{"compound": "Ge2 Ni1 Zr1", "space_group": "P4/nmm, No. 129", "method": "DFT-r2SCAN", "formation energy [eV/atom]": -0.60}
{"compound": "PbSn4HgSe6", "space_group": "P2/m", "method": "PET-OMat-S (machine-learned potential)", "formation energy [eV/atom]": -0.39}
{"compound": "InGa2B3As6", "space_group": "P3m1", "method": "AM05", "formation energy [eV/atom]": 0.09}
{"compound": "Al2 Fe1 Pd1", "space_group": "P4/mmm, No. 123", "method": "SevenNet-0 (machine-learned potential)", "formation energy [eV/atom]": -0.70}
{"compound": "Cl5 H2 In1", "space_group": "P1, No. 1", "method": "DFT-r2SCAN", "remark": "doubtful: it includes the strain energy of another functional's geometry", "formation energy [eV/atom]": -0.90}
{"compound": "Lu1 Pt5", "space_group": "P6/mmm, No. 191", "method": "PET-OMat-S (machine-learned potential)", "formation energy [eV/atom]": -0.65}
{"compound": "RuCo4", "space_group": "I4/m", "method": "BEEF-vdW", "remark": "doubtful: it includes the strain energy of another functional's geometry", "formation energy [eV/atom]": 0.19}
{"compound": "In2SnS", "space_group": "I-42d", "method": "DFT-r2SCAN", "formation energy [eV/atom]": -0.30}
{"compound": "Al3 Ga5 N4 P4", "space_group": "R3m, No. 160", "method": "SevenNet-0 (machine-learned potential)", "formation energy [eV/atom]": -0.40}
{"compound": "B2 Ga2 N3 Sb1", "space_group": "R3m, No. 160", "method": "r2SCAN+rVV10", "formation energy [eV/atom]": -0.38}
{"compound": "Fe2 Ni5 W1", "space_group": "I4/mmm, No. 139", "method": "SCAN+rVV10", "remark": "doubtful: it includes the strain energy of another functional's geometry", "formation energy [eV/atom]": 0.04}
{"compound": "Cu1 Ga4 Zn5", "space_group": "R-3m, No. 166", "method": "DFT-PBEsol", "formation energy [eV/atom]": 0.03}
{"compound": "Ni1 Sn5 U1", "space_group": "P4/mmm, No. 123", "method": "DFT (LDA)", "formation energy [eV/atom]": -0.06}
{"compound": "Au8 Ni1", "space_group": "I4/mmm, No. 139", "method": "DFT-r2SCAN", "formation energy [eV/atom]": 0.04}
{"compound": "Bi1 F1 S1", "space_group": "P3m1, No. 156", "method": "rev-vdW-DF2", "formation energy [eV/atom]": -1.34}
{"compound": "H6 Rb2 Si1", "space_group": "Fm-3m, No. 225", "method": "r2SCAN+D3(BJ)", "formation energy [eV/atom]": -0.28}
{"compound": "Te2 V1", "space_group": "P63mc, No. 186", "method": "MS-B86bl", "remark": "doubtful: it includes the strain energy of another functional's geometry", "formation energy [eV/atom]": -0.36}
{"compound": "Cu2 F6 Li1", "space_group": "P321, No. 150", "method": "PBEsol+D3(BJ)", "remark": "doubtful: it includes the strain energy of another functional's geometry", "formation energy [eV/atom]": -1.66}
{"compound": "Ir1 Ni1 Ru4", "space_group": "P3m1, No. 156", "method": "DFT-PBEsol", "formation energy [eV/atom]": 0.04}
{"compound": "Cu1 Mn1 Zr2", "space_group": "Immm, No. 71", "method": "DFT-PBEsol", "formation energy [eV/atom]": -0.11}
{"compound": "Au3 Co1 Cu1", "space_group": "C2/c, No. 15", "method": "DFT-HSE06", "remark": "not the ground state; doubtful: it includes the strain energy of another functional's geometry", "formation energy [eV/atom]": -0.06}
{"compound": "Ca2MnI6", "space_group": "R-3", "method": "rev-vdW-DF2", "formation energy [eV/atom]": -1.52}
{"compound": "Sc1 Ta1 Zn4", "space_group": "P63mc, No. 186", "method": "r2SCAN+SOC", "formation energy [eV/atom]": -0.14}
{"compound": "PtPd6Au", "space_group": "P4/mmm", "method": "PET-OMat-S (machine-learned potential)", "formation energy [eV/atom]": -0.04}
{"compound": "Bi1 Cs1 O5 Sr2", "space_group": "Immm, No. 71", "method": "DFT-r2SCAN", "formation energy [eV/atom]": -2.14}
{"compound": "In1 N4 Sc1 Y2", "space_group": "Pmmm, No. 47", "method": "PET-MAD-S 1.6 (machine-learned potential)", "formation energy [eV/atom]": -1.50}
{"compound": "Cl1 F3 V1", "space_group": "Pm-3m, No. 221", "method": "LAK", "formation energy [eV/atom]": -2.33}
{"compound": "B1 In4 P4 Sb1", "space_group": "Imm2, No. 44", "method": "MACE-MPA-0 (machine-learned potential)", "formation energy [eV/atom]": 0.03}
{"compound": "As1 Au1 O2 Ti4", "space_group": "P-6m2, No. 187", "method": "MACE-MPA-0 (machine-learned potential)", "remark": "doubtful: it relaxed to a cell whose proportions differ from the given one's by over 8%", "formation energy [eV/atom]": -1.51}
{"compound": "Mg2 Pt3 Zr2", "space_group": "R-3m, No. 166", "method": "RPA@r2SCAN", "formation energy [eV/atom]": -0.88}
{"compound": "GaBiN", "space_group": "R-3m", "method": "SevenNet-0 (machine-learned potential)", "remark": "doubtful: it includes the strain energy of another functional's geometry", "formation energy [eV/atom]": -0.01}
{"compound": "Fe6 In1 Si1", "space_group": "R-3m, No. 166", "method": "DFT (LDA)", "remark": "doubtful: it includes the strain energy of another functional's geometry", "formation energy [eV/atom]": 0.01}